1. MgBe2P2 (P-3m1), (11-20)-oriented surface, 5.4 Å thick film: r2SCAN IP 5.18 eV